First-principles data

Fe$_{3}$O$_{4}$ (triiron tetraoxide) (Cmcm) | PBEsol+DMFT at 600 K, paramagnetic (remark: probably too wide) | gap of the paramagnet by DMFT 3.87 eV